## orthorhombic Rh5CoV2 [Pbam, No. 55]
r2SCAN results
calculated E_gap: 0.00 eV

## tetragonal CoCaN [P42/mmc, No. 131]
HSE06 results
calculated E_gap: 0.74 eV